Calculated properties

When Cu2NiSc3 (Cmmm, orthorhombic) (+1.5% biaxial strain parallel to (001)) is calculated with DFT-HSE06, the volume is 17.1 Å³/atom.
We ran r²SCAN+rVV10 on Cd2Al4Ca3 (P-62m, hexagonal) and found that its volume is 23.2 Å³/atom.
When ZnNi2Sc (Immm, orthorhombic) is calculated with r²SCAN+rVV10, the volume is 13.2 Å³/atom.
When BeZnSTe (R3m) is calculated with PET-OMAD-S (machine-learned potential), the volume is 20.9 Å³/atom.